First-principles data

Q: What does r²SCAN+U give for NaV2O4 (No. 59)?
A: The calculated density is 3.76 g/cm3 and the formation energy with respect to competing phases is 35 meV/atom.

Task: estimate the r2SCAN result for CuF3 (No. 167).
Answer: computed smallest direct band-gap energy E_g,dir 1.88 eV

Task: estimate the r²SCAN+rVV10 result for LaIrSe3 (No. 62).
Answer: total magnetic moment per atom 0.0 Bohr magnetons per atom

Q: What does r2SCAN give for TbBiF6 (No. 225) (remark: 4f moments left out)?
A: The total magnetic moment per atom is 0.0 Bohr magnetons per atom.

Task: estimate the HSE06 result for NiCoF6 (No. 148).
Answer: computed smallest direct band-gap energy E_g,dir 2.88 eV and calculated density 4.20 g/cm3

Task: estimate the r2SCAN result for BaZrN2 (No. 129).
Answer: calculated density 5.83 g/cm3, formation energy with respect to competing phases -136 meV/atom and E_coh per atom 5.86 eV atom⁻¹

Q: What does r2SCAN give for CuIrS2 (No. 62)?
A: The calculated density is 8.25 g/cm3, the formation energy with respect to competing phases is 108 meV/atom and the E_coh per atom is 4.56 eV atom⁻¹.

Task: estimate the r2SCAN result for Sr2MnOsO6 (No. 83).
Answer: average volume per atom 12 Å³/atom